Simulation summary

We ran B3LYP-D4/C-PCM with no outer waters on the aqueous [Ca(C6H5O2)(H2O)5]⁺ ion (pentagonal bipyramidal, singlet, ligand bound by 1 phenolic O and 1 phenolic OH, protonated at coordinated phenolic O; ligand, in any protonation state: catecholate) and found that its bond distance between Ca and the ligand's phenolic O is 2.318 Å, its bond length from Ca to the ligand's phenolic OH is 2.453 Å, its shortest Ca–OH2 bond length is 2.394 Å and its maximum Ca–O(water) bond length is 2.474 Å.